Computed values

crystal	symmetry	case	method	remark	⁸⁹Y isotropic hyperfine coupling constant [MHz]	axial component b of the ⁸⁹Y hyperfine tensor (where A∥ = a + 2b) [MHz]
cubic Y2O3	-	substitutional Sb on the Y site (Sb_Y), charge +1, spin 1/2, on the Y site with 6 O at a mean 2.28 Å, about C3 symmetry, nucleus: Y with 6 O at 2.27 to 2.31 Å, 5.3 Å from the atom with the most spin, mean of 3 alike	DD-PBE0 on HSE06 geometries	this charge is never the stable one; the isotropic part lacks core polarization	-1.18	-0.05
α-quartz GeO2	P3121	Si on Ge's site next to Y on Ge's site, charge 0, spin 1/2, about C1 symmetry, nucleus: Y with 6 O at 2.04 to 3.06 Å, part of the defect, 2.48 Å from the atom with the most spin	PBEsol on HSE06 geometries	a lower, rearranged state exists; the isotropic part lacks core polarization	5.61	0.10
wurtzite AlN	P63mc	Ti on Al's site next to Y on Al's site, charge -1, spin 1, about Cs symmetry, nucleus: Y with 5 N at 2.12 to 2.80 Å, part of the defect, 3.11 Å from the atom with the most spin	r2SCAN on HSE06 geometries	hardly checked against measurements for such a metal; the isotropic part lacks core polarization	2.32	-0.44